Simulation summary

formula  symmetry  functional  result
Cd2K3Cl2F5  I4/mmm, tetragonal  r²SCAN  hole mass (in the ab plane) 2.6 m_e; hole mass (along c) 11 m_e
MgPuCl6  C2/m  r2SCAN+rVV10  hole mass (at 13° from [10−1]) 1.3 m_e; hole mass (at 14° from [101]) 3.5 m_e; hole mass (along b) 3.9 m_e